DFT results

[r2SCAN] TaW6, (10-10) film, ≈10-Å-thick layer, film plane {541} in the underlying cubic frame, outermost W exchanged for Re: density of states within about 0.2 eV of the Fermi level = 0.582 states/eV per atom
[PBEsol+SOC] cubic Pd [No. 225]: density of states within about 0.4 eV of the Fermi level = 1.797 states/eV per atom
[r2SCAN] monoclinic Pt4Cu3Al [No. 12], Au(Pt) defect, site fraction 1/16: density of states within about 0.4 eV of the Fermi level = 0.381 states/eV per atom
[r2SCAN] (010) orthorhombic TiAu2Zn2 surface [No. 63], 8.6 Å thick film: surface energy = 1.17 J/m2
[r2SCAN] orthorhombic Ti2TaRuAl4 [No. 25], vanadium incorporated on the tantalum sublattice, site fraction 1/4: lattice constant a = 3.871 Å, lattice constant b = 3.942 Å, lattice constant c = 8.093 Å, mean distance from the doped site to its 12 nearest neighbours = 2.762 Å, change in volume per atom = -0.950 %
[HSE06] Hf5Co2Au [I4/mcm], neutral Au-on-Co antisite, 32-atom cell: density of states within about 0.4 eV of the Fermi level = 0.638 states/eV per atom
[PBEsol] DyAl3, (111) film, thickness ≈ 7 Å, Sc substituted for the outermost Dy: work function = 4.22 eV
[r2SCAN] monoclinic La3Ir7Rh2 [No. 12], Pd(Rh) defect, site fraction 1/6: density of states within about 0.4 eV of the Fermi level = 0.805 states/eV per atom
[HSE06] rhombohedral Mo2CrMn3 [No. 166], vanadium incorporated on the chromium sublattice, site fraction 1/4: density of states within about 0.4 eV of the Fermi level = 0.786 states/eV per atom
[vdW-DF-cx] trigonal NiAu2Ga2 [No. 156]: density of states within about 0.4 eV of the Fermi level = 0.413 states/eV per atom
[HSE06] scheelite-type SrMoO4, As(Mo) defect, site fraction 1/4: theoretical widest gap near the Fermi level = 4.254 eV, theoretical gap between filled and empty levels = 0.634 eV, net spin moment of the cell = 1 μB, largest spin moment on one atom = 0.214 μB
[r2SCAN] Fe3CoPtNi3 [Fmmm]: density of states within about 0.4 eV of the Fermi level = 0.669 states/eV per atom, spin polarisation near the Fermi level = -58.54 %, largest spin moment on one atom = 3.041 μB
[r2SCAN] hexagonal Nb3GaC2 [No. 194], Pb(Ga) defect, site fraction 1/8: lattice constant a = 3.124 Å, lattice constant c = 19.14 Å, mean distance from the doped site to its 12 nearest neighbours = 3.023 Å, change in volume per atom = 1.105 %
[LDA] monoclinic AgZn2GaSe4 [No. 6]: theoretical gap between filled and empty levels = 0.144 eV
[EV93] (010) monoclinic FeCo3Pt surface [No. 11], 3.6 Å thick film: density of states within about 0.2 eV of the Fermi level = 1.030 states/eV per atom, spin polarisation near the Fermi level = -66.01 %, largest spin moment on one atom = 3.074 μB
[TM] VPtSe3Te [Pm], sheet, 2 layers: net moment = 0.17 μB/atom
[r2SCAN] juangodoyite Na2CuC2O6 [No. 14], Li(Na) defect, site fraction 1/8: lattice constant a = 5.564 Å, lattice constant b = 8.063 Å, lattice constant c = 6.145 Å, mean distance from the doped site to its 6 nearest neighbours = 2.293 Å, change in volume per atom = -1.369 %
[PBEsol] monoclinic Mg2HgSe3 [No. 9]: shear modulus (Hill average) = 14.55 GPa, Young's modulus (Hill average) = 39.66 GPa, Poisson's ratio (Hill average) = 0.363, longitudinal speed of sound in a polycrystal = 3.683 km/s, transverse speed of sound in a polycrystal = 1.708 km/s
[HSE06] Ba2MgBi2 [Ibam]: lattice constant a = 7.558 Å, lattice constant b = 14.60 Å, lattice constant c = 7.187 Å, density = 6.005 g/cm³, mean distance to the nearest neighbour = 3.198 Å, mean distance from Mg to its 4 nearest neighbours = 2.944 Å
[PBEsol] La2Sc2HfZrPt4 [C222]: energy of formation = -0.94 eV/atom
[PBEsol] rhombohedral Co4NiCu2 [No. 160]: volume = 10.7 Å³/atom
[WC] tetragonal CaCoSi [No. 129], Mn(Co) defect, site fraction 1/8 (remark: doubtful: it includes the strain energy of another functional's geometry): substitution energy = 0.52 eV
[r2SCAN] LaRuGe [P4/nmm], (100) surface, 4.3 Å film: surface energy = 1.21 J/m2
[TPSSh] trigonal Rb3ErP2O8 [No. 164], Cs(Rb) defect (12-fold site), 16.7% Cs doping (remark: doubtful): theoretical widest gap near the Fermi level = 2.565 eV
[LDA] (010) monoclinic InGa2AsSb2 surface [No. 8], 6.5 Å thick film: electron affinity = 4.62 eV
[PBE0] orthorhombic K2CuVS4 [No. 70]: theoretical widest gap near the Fermi level = 3.096 eV, theoretical gap between filled and empty levels = 3.096 eV
[PBEsol] Zr4GaPN2 [P-6m2], neutral P vacancy, 32-atom cell, from the pure elements: defect formation energy = 3.18 eV
[HSE06] orthorhombic Bi2O3 [No. 60]: theoretical widest gap near the Fermi level = 2.988 eV, theoretical gap between filled and empty levels = 2.988 eV; vs experimental value: Bi2O3 (P21/c): band gap = 2.9 eV
[r2SCAN+rVV10] orthorhombic YBi3O4Se2 [No. 38]: volume = 18.0 Å³/atom
[PBEsol] triclinic KMnCl3 [No. 2], neutral V(Mn) defect, 30-site supercell: net spin moment of the cell = 3 μB, largest spin moment on one atom = 4.167 μB
[HSE06] (10-10) hexagonal Ta2IrAl3 surface [No. 194], 8.9 Å thick film: theoretical band gap = 0.00 eV
[HSE06] (11-20) rhombohedral Ti2Nb2C3N surface [No. 166], 4.6 Å thick film: theoretical band gap = 0.00 eV